With DFT (r2SCAN), we obtain for hydrogen interstitial (H_i) in amorphous In-Ge oxide with In:Ge = 5:1 (mean value over the sites) (remark: a learned potential made the glass; not checked against measurements; some of its traps are shallow in r2SCAN, and may ionise in a larger cell) an energy of a hydroxyl with two nearby trapped electrons relative to the hydride in charge state -1 of -0.68 eV.